formula  space group  theory  result
AlAuAg4  Cmmm  r²SCAN  mean ε2 over 800–2500 nm (interband only, no Drude term) 36
Y3Zn4In2  C2/m  r²SCAN  unscreened plasma frequency 3.95 eV; v_F,rms 4.89 ×10⁵ m/s; resistivity–mean free path product (ρλ) 16.7 ×10⁻¹⁶ Ω m²; ω_p,min 3.43 eV; ω_p,max 4.47 eV; electrical resistivity times electron mean free path (ρ·λ) for transport along the best axis 12.9 ×10⁻¹⁶ Ω m²